Calculated properties

HSE06 predicts that Cd3Mg2S3Se2 in Imm2, #44 (+0.5% uniaxial strain along [001]) has a V/N of 25.7 Å³/atom. rev-vdW-DF2 gives B5In3N5P3 in P3m1, #156 a V/N of 12.2 Å³/atom. SevenNet-0 (machine-learned potential) gives CoNi9Pt2 in P4/mmm, #123 (-0.8% uniaxial strain along [100]) a V/N of 11.7 Å³/atom. r²SCAN gives Ag3AuSr4 in Pmm2, #25 a V/N of 31.0 Å³/atom. WC gives CuPt5 in Cmmm, #65 a V/N of 14.6 Å³/atom. r2SCAN+D3(BJ) gives CCuNO in P2_1/m, #11 (-0.75% biaxial strain in the (001) plane) a V/N of 12.7 Å³/atom. HSE03 predicts that Rh6CoPt in Cmmm (remark: doubtful) has a V/N of 13.7 Å³/atom. HSE06 gives LaRhSi2Tl4 in P4/mmm, #123 a V/N of 23.7 Å³/atom. r²SCAN gives O6Si2SrZn in R-3, #148 a V/N of 12.1 Å³/atom. GGA-PBEsol predicts that Al3CuRh4 in R-3m, #166 (+0.5% uniaxial strain along [1-100]) has a V/N of 13.0 Å³/atom. rVV10 predicts that BiHf4Ni4Sb3 in Amm2, #38 has a V/N of 21.8 Å³/atom. r²SCAN gives RuNiPtGa in F-43m a V/N of 13.6 Å³/atom.